Calculated properties

compound & symmetry & theory & result & measured \\
\hline
Au3Ag3Ga2 & P-6m2 & LDA & electronic density of states near the Fermi level (within about 0.2 eV) 0.359 states/eV per atom & - \\
NiAl2 & P-3m1 & LDA & electronic density of states near the Fermi level (within about 0.2 eV) 0.392 states/eV per atom; Drude plasma energy ħω_p averaged over directions 6.472 eV; in-plane Drude plasma frequency 6.422 eV; Drude plasma frequency for light polarized along c 6.571 eV; direction-averaged ρλ 9.377 10⁻¹⁶ Ω m²; in-plane ρ0 × λ (⊥ c) 9.824 10⁻¹⁶ Ω m² & - \\
CoPtNi2 & R-3m & LDA & electronic density of states near the Fermi level (within about 0.2 eV) 1.216 states/eV per atom; mean carrier speed at the Fermi energy 3.084 10⁵ m/s; spin polarisation of the electronic states near the Fermi level -71.10 %; maximum atom-resolved spin moment 1.816 μ_B & - \\
TiFeO3 & Cmcm & PW91 & electronic density of states near the Fermi level (within about 0.2 eV) 0.401 states/eV per atom; spin polarisation of the electronic states near the Fermi level -99.68 %; maximum atom-resolved spin moment 3.607 μ_B & TiFeO3 (R-3): ordered moment = 4 μB (for Fe, approximate, neutron diffraction) \\
Au3Sb2Sn & Cmmm & PBEsol & electronic density of states near the Fermi level (within about 0.2 eV) 0.456 states/eV per atom & - \\
Zn2MnGe2 & Imm2 & WC & electronic density of states near the Fermi level (within about 0.2 eV) 0.432 states/eV per atom; spin polarisation of the electronic states near the Fermi level -19.40 %; maximum atom-resolved spin moment 2.980 μ_B & - \\
cubic perovskite BiFeO3 & - & PBE & electronic density of states near the Fermi level (within about 0.2 eV) 0.528 states/eV per atom; spin polarisation of the electronic states near the Fermi level -59.58 %; maximum atom-resolved spin moment 2.626 μ_B & BiFeO3 (R3c): ordered moment = 3.75 μB (for Fe) \\
LiAs & P4/mmm & r2SCAN & electronic density of states near the Fermi level (within about 0.2 eV) 0.235 states/eV per atom; mean carrier speed at the Fermi energy 13.93 10⁵ m/s & - \\